DFT results

AlAuNiZr, (10-10)-oriented film, about 11 Å thick, with Zn for the outermost Au | hybrid DFT (HSE06) | density of states within about 0.2 eV of the Fermi level: 0.361 states/eV per atom
As2Hf4PSb in P-6m2, no. 187, (11-20) slab, 7.5 Å film | DFT (r2SCAN) | density of states within about 0.2 eV of the Fermi level: 0.529 states/eV per atom